DFT results

DFT (PBE) gives Al2CS(11-20) (R3m) (3.5-Å-thick slab) a mean distance to the nearest neighbour of 2.014 Å, a distance between the film's outermost nuclei of 2.373 Å and a shortest distance between two atoms of 1.925 Å.
PBE+D3(BJ) predicts that a two-dimensional structure of SbInSeTe2 (R3m) (1 layer thick) has a mean distance to the nearest neighbour of 2.930 Å, a height between the outermost atoms of 6.816 Å and a lattice constant a of 4.173 Å.